Simulation summary

Within DFT-PBEsol, Cl₂InLi (R3̄m, no. 166) (at 9 GPa) is found to have a volume of 17.8 Å³/atom. A sheet of C₂CoN₂S₂ (biaxially strained in plane by +3%) was studied in DFT (LDA), where its largest spin moment on one atom equals 0.732 μB, its energy relative to the unstrained cell equals 12.07 meV/atom and its mean in-plane stress, positive in tension equals 2.572 N/m.